Calculated properties

According to RPBE, near-interface V_O, amorphous HfO$_{2}$ on 1L WS$_{2}$ (3.2 Å into the amorphous HfO2 from interface 1, total charge 0, reaction: among the atoms of the O vacancy + H2, a step that breaks Hf-H and forms Hf-H) (remark: one path at one site in one model; the start was held apart, and is no minimum; not checked against measurements) has an energy change from the isolated neutral site and gaseous H$_{2}$ to the initial state of 0.07 eV.
At the HISS level, a V_O defect in the vicinity of the interface between a-Al$_{2}$O$_{3}$ and the (11$\bar{2}$0) surface of ZnO (5.3 Å into the amorphous Al2O3 from interface 1, total charge 0, reaction: the O vacancy + H2 → 2 H on its cations) (remark: one path at one site in one model; not checked against measurements) shows an energy change from the isolated neutral site and gaseous H$_{2}$ to the initial state of 0.38 eV, an energy at the top of the minimum-energy path relative to the unreacted neutral site and isolated H$_{2}$ of 1.19 eV and an energy of the final state with respect to the neutral site plus free H$_{2}$ of -0.82 eV.
At the r²SCAN+rVV10 level, a regular Si-O bond near the interface of SiO2 on Si0.5Ge0.5(001) strained to Si (0.8 Å into the amorphous SiO2 from interface 1, total charge 0, reaction: Si-O + H2 → Si-H + H-O) (remark: one path at one site in one model; not checked against measurements) shows an energy change from the isolated neutral site and gaseous H$_{2}$ to the initial state of -0.12 eV, an energy at the top of the minimum-energy path relative to the unreacted neutral site and isolated H$_{2}$ of 2.95 eV and an energy of the final state with respect to the neutral site plus free H$_{2}$ of 2.25 eV.
According to r2SCAN meta-GGA, an ordinary Al-O bond near the interface of Al$_{2}$O$_{3}$ with 4H-SiC(0001) (1.3 Å into the amorphous Al2O3 from interface 1, the Si face, (0001), of 4H-SiC against Al2O3, total charge 0, reaction: Al-O + H2 → Al-H + H-O) (remark: one path at one site in one model; the bonds that change differ from those named; not checked against measurements) has an energy change from the isolated neutral site and gaseous H$_{2}$ to the initial state of 0.59 eV, an energy at the top of the minimum-energy path relative to the unreacted neutral site and isolated H$_{2}$ of 1.82 eV and an energy of the final state with respect to the neutral site plus free H$_{2}$ of 1.47 eV.
According to r2SCAN meta-GGA, a regular Si–N bond near the nitrided SiO$_{2}$/Si(001) interface (0.0 Å into the amorphous SiO2 from interface 2, total charge 0, reaction: Si-N + H2 → Si-H + H-N) (remark: one path at one site in one model; not checked against measurements) has an energy change from the isolated neutral site and gaseous H$_{2}$ to the initial state of 0.53 eV, an energy at the top of the minimum-energy path relative to the unreacted neutral site and isolated H$_{2}$ of 2.23 eV and an energy of the final state with respect to the neutral site plus free H$_{2}$ of 1.12 eV.
At the r2SCAN meta-GGA level, a near-interface O vacancy at SiO$_{2}$ on fully relaxed Si$_{0.25}$Ge$_{0.75}$(001) (1.4 Å into the amorphous SiO2 from interface 1, total charge 0, reaction: Si-Si + H2 → Si-H + H-Si) (remark: one path at one site in one model; the reactants have a lower arrangement; not checked against measurements) shows an energy change from the isolated neutral site and gaseous H$_{2}$ to the initial state of 0.03 eV.
According to HSE06 hybrid DFT, an O vacancy near the interface of amorphous Hf0.5Zr0.5O2 on amorphous SiO2 (5.4 Å into the amorphous SiO2 from interface 1, total charge 0, reaction: Si-Si + H2 → Si-H + H-Si) (remark: one path at one site in one model; not checked against measurements) has an energy change from the isolated neutral site and gaseous H$_{2}$ to the initial state of -0.02 eV and an energy at the top of the minimum-energy path relative to the unreacted neutral site and isolated H$_{2}$ of 3.36 eV.
According to HSE06 hybrid DFT, an interfacial O vacancy in Al-doped HfO$_{2}$/SiO$_{2}$ on Si(001) (0.2 Å into the amorphous HfO2 from interface 3, the second interface of SiO2 with HfO2, total charge 0, reaction: the O vacancy + H2 → 2 H on its cations) (remark: one path at one site in one model; not checked against measurements) has an energy change from the isolated neutral site and gaseous H$_{2}$ to the initial state of 0.03 eV, an energy at the top of the minimum-energy path relative to the unreacted neutral site and isolated H$_{2}$ of 0.41 eV and an energy of the final state with respect to the neutral site plus free H$_{2}$ of 0.07 eV.
According to HISS, V_O near the a-Al$_{2}$O$_{3}$/a-InGa$_{3}$Zn$_{2}$O$_{8}$ interface (2.3 Å into the amorphous InGa3Zn2O8 from interface 2, total charge 0, reaction: the O vacancy + H2 → 2 H on its cations) (remark: one path at one site in one model; only one step of a longer route, starting from an intermediate; not checked against measurements) has an energy change from the isolated neutral site and gaseous H$_{2}$ to the initial state of 0.97 eV and an energy at the top of the minimum-energy path relative to the unreacted neutral site and isolated H$_{2}$ of 1.51 eV.
At the r²SCAN+rVV10 level, an O vacancy near the interface of amorphous HfO2 on amorphous SiO2 (model 2) (1.2 Å into the amorphous SiO2 from interface 1, total charge 0, reaction: Si-Si + H2 → Si-H + H-Si) (remark: one path at one site in one model; an end point may not be fully relaxed; may include a change elsewhere in the stack; not checked against measurements) shows an energy change from the isolated neutral site and gaseous H$_{2}$ to the initial state of -0.15 eV and an energy at the top of the minimum-energy path relative to the unreacted neutral site and isolated H$_{2}$ of 2.27 eV.
According to r2SCAN meta-GGA, an O vacancy near the SiO$_{2}$/GaN interface, polar faces of GaN (5.5 Å into the amorphous SiO2 from interface 2, the N face, (000-1), of GaN against SiO2, total charge 0, reaction: Si-Si + H2 → Si-H + H-Si) (remark: one path at one site in one model; may include a change elsewhere in the stack; not checked against measurements) has an energy change from the isolated neutral site and gaseous H$_{2}$ to the initial state of -0.07 eV, an energy at the top of the minimum-energy path relative to the unreacted neutral site and isolated H$_{2}$ of 1.80 eV and an energy of the final state with respect to the neutral site plus free H$_{2}$ of -1.42 eV.
At the HISS level, an interface-adjacent O vacancy in the SiO$_{2}$/4H-SiC(11$\bar{2}$0) heterostructure (3.2 Å into the amorphous SiO2 from interface 1, total charge 0, reaction: Si-Si + H2 → Si-H + H-Si) (remark: one path at one site in one model; may include a change elsewhere in the stack; not checked against measurements) shows an energy change from the isolated neutral site and gaseous H$_{2}$ to the initial state of 0.07 eV, an energy at the top of the minimum-energy path relative to the unreacted neutral site and isolated H$_{2}$ of 2.86 eV and an energy of the final state with respect to the neutral site plus free H$_{2}$ of -0.28 eV.